When a neutral As-site vacancy (VAs) (site 3 of 3) in La2MnPt3As4 (P-4m2) (30-atom supercell) is calculated with DFT-PBEsol (remark: not the ground state), the DOS within ~0.4 eV of EF is 0.473 states/eV per atom, the spin polarization near EF is -13.31 %, the net spin magnetization integrated over the cell is 11.74 Bohr magnetons and the highest spin moment of any atom is 3.694 Bohr magnetons. When a (100) slab of K2NaI3 (Immm) (4.8 Å thick) is calculated with hybrid DFT (HSE06), the calculated bandgap energy is 4.75 eV. When a (11-20) slab of corundum-type V2O3 (9.5 Å thick) is calculated with DFT (r2SCAN), the DOS within ~0.2 eV of EF is 0.354 states/eV per atom, the spin polarization near EF is 100 % and the highest spin moment of any atom is 1.839 Bohr magnetons. We ran PBEsol+DMFT on Mo substituting for Mg in wolframite-type MgWO4 (P2/c) (1 in 4) and found that its maximum long-time d-shell magnetic moment in the paramagnetic phase is 2.652 Bohr magnetons and its max. instantaneous d moment is 2.862 Bohr magnetons. We ran DFT (r2SCAN) on Nb replacing Zr (NbZr) (next to 6 Hf and 6 Zr) in HfZr2 (P-62m) (1 in every 24 substituted) and found that its DOS within ~0.4 eV of EF is 1.015 states/eV per atom. We ran r2SCAN+rVV10 on a (001) slab of TiAl2 (I4_1/amd) (18.1 Å thick) and found that its WF is 4.40 eV. When Na replacing Bi (NaBi) in tetradymite-type Bi2Te2Se (R-3m) (1 in every 14 substituted) is calculated with r2SCAN+rVV10, the substitutional energy is 0.18 eV. We ran hybrid DFT (HSE06) on a (110) slab of Ti2Al3 (P4/m) (4.4 Å thick) and found that its DOS within ~0.2 eV of EF is 0.542 states/eV per atom. We ran DFT-PBEsol on YGaO3 (R-3c) and found that its CBM effective mass is 0.51 m_e. We ran hybrid DFT (HSE06) on a (010) slab of Ga3BNAs3 (Cm) (5.5 Å thick) and found that its valence band maximum below the vacuum level is 5.37 eV. We ran hybrid DFT (HSE06) on Sn substituting for Al in NiAs-type AlP (P63/mmc) (1 in 36) and found that its DOS within ~0.4 eV of EF is 0.119 states/eV per atom. When a (010) slab of PtPd5GeSi2 (Amm2) (11.2 Å thick) is calculated with DFT-PBEsol, the γ_surf is 1.70 J m⁻².